BaAl2Se4 (Cccm) by AMSET (on r²SCAN's bands) -> photodiode electron mobility μn 24.4 cm² V⁻¹ s⁻¹, mobility μp of holes in the photodiode material 8.4 cm² V⁻¹ s⁻¹
BaAg2SnS4 (I222) by AMSET (on r²SCAN's bands) -> photodiode electron mobility μn 47.3 cm² V⁻¹ s⁻¹, mobility μp of holes in the photodiode material 26.1 cm² V⁻¹ s⁻¹
RbNbCl6 (C2/c) by AMSET (on r²SCAN's bands) -> photodiode electron mobility μn 0.8 cm² V⁻¹ s⁻¹, mobility μp of holes in the photodiode material 0.4 cm² V⁻¹ s⁻¹
ruarsite (RuAsS) (P21/c), wavelength: 355, thickness: 2000, diameter: 50, bias: 3, gap: HSE06, bands: semilocal by AMSET (on r²SCAN's bands) -> photodiode electron mobility μn 57.7 cm² V⁻¹ s⁻¹, mobility μp of holes in the photodiode material 60.5 cm² V⁻¹ s⁻¹